First-principles data

chalcopyrite CuBSe2 (I-42d), +1% biaxial strain in the (001) plane
functional: r²SCAN+D3(BJ)
remark: without LO-TO splitting
ω_max(Γ): 584 cm-1